With B3LYP-D4/C-PCM with no outer waters, we obtain for the [MoO<sub>2</sub>(OH)<sub>2</sub>(H<sub>2</sub>O)] species in an aqueous medium (distorted trigonal bipyramidal, singlet) a highest harmonic wavenumber of 3829 cm-1.